Simulation summary

rev-vdW-DF2 gives a BaY2O2(101) slab in I4/mmm (7.7 Å film) a work function φ of 2.79 eV.
MGGAC gives a Sc3Co2Zn(101) slab in P4/mmm (5.9 Å film) a work function φ of 3.59 eV.
HISS gives the (11-20) surface of Sc2CuGa3 in P3m1 (4.2 Å film) a work function φ of 4.24 eV.
PBEsol gives a Ba2Mg3Pt2(110) slab in C2/m (8.0 Å film) a work function φ of 2.52 eV.
r2SCAN gives the (010) surface of Ag2SiTe3 in Imm2 (19.4 Å film) a work function φ of 4.82 eV.
HSE06 predicts that a LuSn2(001) slab in Cmcm (10.6 Å film) has a work function φ of 3.96 eV.
HSE06 gives a Cu5Ge(100) slab in C2/m (11.4 Å film) a work function φ of 4.02 eV.
r2SCAN predicts that a (110)-cut slab of Ti2WRh (about 9 Å thick, with Hf for the outermost Ti) has a work function φ of 4.40 eV.
r2SCAN gives the (100) surface of BaZnGe3 in I4mm (4.7 Å film) a work function φ of 3.73 eV.
PBEsol predicts that the (111) surface of WMo in Fd-3m (7.3 Å film) has a work function φ of 4.34 eV.
r2SCAN gives a TaNbC2(101) slab in I41/amd (8.0 Å film) a work function φ of 3.55 eV.
HSE06 gives a Ni2AuCu(110) slab in P4mm (3.8 Å film) (remark: doubtful) a work function φ of 4.77 eV.
r2SCAN predicts that a La2NiCuO6(11-20) slab in R-3 (8.2 Å film) has a work function φ of 5.73 eV.
r2SCAN gives the (110) surface of IrNi3CuAl5 in P4mm (4.1 Å film) a work function φ of 4.83 eV.
rev-vdW-DF2 predicts that the (110) surface of Mg3PtPd in Cmcm (8.8 Å film) has a work function φ of 3.84 eV.
PBEsol gives the (100) surface of LaRhNiP2 in P4/nmm (12.2 Å film) a work function φ of 3.95 eV.
HSE06 predicts that a MnPd3Al4(110) slab in P4/mmm (8.4 Å film) (remark: doubtful) has a work function φ of 4.70 eV.
HSE06 gives the (11-20) surface of IrCo4Ni3 in P3m1 (3.8 Å film) a work function φ of 4.22 eV.
PBEsol gives a (100)-cut slab of MnPd2Ga (about 8 Å thick ({110} on the underlying tetragonal axes), with Cd for the outermost Ga) a work function φ of 4.36 eV.
r2SCAN predicts that a Sc3Te2Se2(001) slab in C2/m (13.6 Å film) has a work function φ of 4.34 eV.
vdW-DF3-opt1 predicts that the (11-20) surface of Au3Sb2 in R-3m (7.9 Å film) has a work function φ of 4.94 eV.
PBEsol predicts that a SrIr2As2(100) slab in I4/mmm (6.1 Å film) has a work function φ of 4.19 eV.
r2SCAN gives a (110)-cut slab of La3RhAu (about 12 Å thick (on the ordered crystal's own axes), with Lu for the outermost La) a work function φ of 3.12 eV.
optPBE-vdW gives a ZrCoGe(010) slab in Pnma (5.8 Å film) a work function φ of 4.36 eV.
PBEsol predicts that a Co4PtNi2(11-20) slab in R3m (5.1 Å film) (remark: doubtful: the cell isn't fully relaxed) has a work function φ of 4.66 eV.
PBEsol predicts that an AuCuNi3Sn2(010) slab in Cm (9.8 Å film) has a work function φ of 4.65 eV.
HSE06 predicts that a BaMg2Ag4Zn(11-20) slab in R-3m (4.6 Å film) has a work function φ of 3.30 eV.
HSE06 predicts that the (010) surface of NbMoAl6 in C2/m (3.9 Å film) has a work function φ of 4.29 eV.
HSE06 predicts that a Ca2Cu3O5(100) slab in Cmmm (3.8 Å film) has a work function φ of 4.73 eV.
PBEsol gives a VW2GeSi5(100) slab in Fmm2 (9.0 Å film) a work function φ of 4.35 eV.
LDA gives a (100)-cut slab of HfZrMo (about 8 Å thick, with Nb for the outermost Zr) a work function φ of 3.35 eV.
optB86b-vdW predicts that a Mn2NiAl3(101) slab in P4/mmm (8.0 Å film) has a work function φ of 4.23 eV.